Simulation summary

atomic O on Cp-precovered Ir(211) (1.6 Cp/nm²), supercell area of 1.82 nm² by rev-vdW-DF2 -> q_Bader(ads) -0.77 e, ΔWF on adsorption 0.09 eV, highest harmonic vibrational frequency of the adsorbate 558 1/cm
cubic yttria in Ia-3, nearest-neighbor H_i–Si_Y pair, charge +2, C1 symmetry, local vibrational mode: the 7th highest of 7 by r²SCAN (remark: its lab check passed, but had no case like this) -> ω_harm 733 1/cm, harmonic vibrational frequency with silicon-30 substituted for the defect's silicon-28 atom 729 1/cm
monoclinic zirconium dioxide, nearest-neighbor O_i–Hf_Zr pair, charge +1, spin 1/2, about C1 symmetry, nucleus: O with 3 Zr at 2.07 to 2.15 Å and 1 O at 2.23 Å, 2.23 Å from the atom with the most spin by PBEsol on HSE06 geometries (remark: this charge is never the stable one) -> Fermi contact hyperfine coupling a_iso of ¹⁷O -20.0 MHz, anisotropic ¹⁷O hyperfine coupling constant b (A∥ = a + 2b) -30.1 MHz, ¹⁷O quadrupole coupling constant -2.14 MHz, ∫(ρ↑ − ρ↓) dV over the atom's Voronoi cell 0.191 electrons
RhSi in P213, B20 structure, in tension along [100], other stresses relaxed by r²SCAN -> separation of the rhodium–silicon neighbours most extended by the load at 0% applied tensile strain 2.527 Å, separation of the rhodium–silicon neighbours most extended by the load at 1% applied tensile strain 2.552 Å, separation of the rhodium–silicon neighbours most extended by the load at 2.5% applied tensile strain 2.598 Å, separation of the rhodium–silicon neighbours most extended by the load at 3.8% applied tensile strain 2.644 Å, separation of the rhodium–silicon neighbours most extended by the load at 4.4% applied tensile strain 2.674 Å, separation of the rhodium–silicon neighbours most extended by the load at 5% applied tensile strain 2.705 Å